Computed values

Task: estimate the r2SCAN+rVV10 result for the reaction CH3* + H* → CH4(g) (recombinative desorption) at two top atoms that face each other across a trough (Ge-CH3 and Ge-H) on otherwise H-terminated Si(110) (1.25 nm² cell) (remark: this method missed its lab check on barriers; a state with two lone dangling bonds may have a lower, spin-polarized form).
Answer: activation energy from the start of the reaction path 2.40 eV and activation energy of the reverse reaction starting from the adsorbed products 1.18 eV